First-principles data

[r2SCAN] cubic CrGa (P2_13, no. 198) (remark: not the ground state; doubtful): minimum optical phonon frequency ω_min at the Γ point (imaginary modes negative) = -46.41 cm^-1
[r2SCAN-L] Cu7Ag (Fm-3m): ΔH_f = 0.07 eV per atom
[PBEsol] cubic MoNiAl2 (Fm-3m, no. 225), biaxially strained by +3% in the (001) plane, cell otherwise fixed (remark: without LO-TO splitting): top zone-centre optical mode = 297 cm^-1
[HSE06] tetragonal MoCo6Ga (P4/mmm, no. 123) (remark: doubtful: the reference from which the result counts may be unsound): ΔH_f = 0.50 eV per atom
[SCAN+rVV10] orthorhombic P2S3 (Pnma, no. 62): ΔH_f = -0.10 eV per atom [lab value: P2S3 (phase not stated): formation enthalpy = -19.2 kcal/mol (relative to white phosphorus)]
[PET-OMat-S (machine-learned potential)] tetragonal NaBaBi (P4/nmm, no. 129): ΔH_f = -0.73 eV per atom
[r2SCAN] ZrPt2 (Immm): minimum optical phonon frequency ω_min at the Γ point (imaginary modes negative) = 80.91 cm^-1
[BEEF-vdW] orthorhombic Zr2TiCo6Sn3 (Immm, no. 71): ΔH_f = -0.38 eV per atom
[WC] monoclinic BaYBS4 (C2/m, no. 12): orientationally averaged effective hole mass (harmonic average) = 0.869 m_0
[LAK] hexagonal CsZnAs (P-6m2, no. 187): ΔH_f = -0.58 eV per atom
[HSE06] tetragonal AgSnSeF (P4/nmm, no. 129) (remark: doubtful: it includes the strain energy of another functional's geometry): ΔH_f = -0.95 eV per atom
[HISS] tetragonal MgAg2SiSe4 (I-42m, no. 121): θ_D from the mean sound velocity = 216.0 K
[SG4] trigonal TlIrTe2 (P-3m1, no. 164): D(E) averaged from about 0.2 eV below to about 0.2 eV above E_F = 0.280 states/eV per atom, mean carrier speed at the Fermi energy = 4.914 10⁵ m/s, G_H = 23.38 GPa, VRH-averaged elastic modulus E = 61.67 GPa, C11 = 101.2 GPa, C12 = 50.48 GPa
[PET-OMat-S (machine-learned potential)] zinc-blende BeS (F-43m, no. 216), ε_biax = +2% in the (110) plane: isotropic average of the lattice thermal conductivity tensor at room temperature = 117.7 W/mK, directionally averaged lattice thermal conductivity at room temperature without isotope scattering = 125.7 W/mK
[PBEsol] trigonal PtNiCuAl3 (P3m1, no. 156), ε_[1-100] = +1.2%, uniaxial: ρ(300 K) = 10.1 μΩ·cm
[PBEsol] trigonal LaPtSbO6 (P312, no. 149), ε_biax = +0.8% in the (0001) plane: static relative permittivity = 14.0
[HSE12s] cubic LiGaGe (F-43m, no. 216), using the LiAlGe cell parameters: calculated band gap = 0.38 eV
[WC] hexagonal ZrZnSi (P-6m2, no. 187): calculated band gap = 0.00 eV
[PET-OMAD-S (machine-learned potential)] rhombohedral KHSe (R3m, no. 160): volume per atom = 24.7 A^3/atom
[HSE06+D3] orthorhombic Sn3ZnO4 (Amm2, no. 38), ε_biax = -2% in the (001) plane (remark: without LO-TO splitting): top zone-centre optical mode = 566 cm^-1
[PBEsol] monoclinic Mg4Se3Te (Cm, no. 8): B_0 = 44 GPa
[vdW-DF3-opt1] tetragonal TiNbGa6 (P4/mmm, no. 123): D(E) averaged from about 0.2 eV below to about 0.2 eV above E_F = 0.233 states/eV per atom
[PET-MAD-S 1.6+D3(BJ) (machine-learned potential)] trigonal Sc2S3 (P-3m1, no. 164): volume per atom = 21.3 A^3/atom
[LDA] Hg2Cd4SeTe5 (P3m1): ΔH_f = -0.31 eV per atom
[DSH] orthorhombic Zr3GeO8 (Pmmm, no. 47): calculated band gap = 4.13 eV
[PBEsol] TiTaMoIr (F-43m): volume per atom = 15.4 A^3/atom
[PET-OMat-S (machine-learned potential)] Al3BP4 (Amm2): ΔH_f = -0.39 eV per atom
[r2SCAN] orthorhombic ScIn2N3 (Imm2, no. 44): electron band mass = 0.26 m_0
[Stillinger-Weber (force field)] orthorhombic Cd3STe2 (Imm2, no. 44), ε_biax = -3% in the (001) plane (remark: without LO-TO splitting): top zone-centre optical mode = 355 cm^-1
[Stillinger-Weber (force field)] rhombohedral CdSe (R3m, no. 160), ε_[1-100] = -2%, uniaxial (remark: without LO-TO splitting): top zone-centre optical mode = 262 cm^-1
[HSE06] orthorhombic HfGeO4 (Pmn2_1, no. 31), using the HfZrO4 cell parameters: calculated band gap = 2.65 eV
[HSE06] monoclinic Ti4SiO (P2/m, no. 10): ΔH_f = -0.99 eV per atom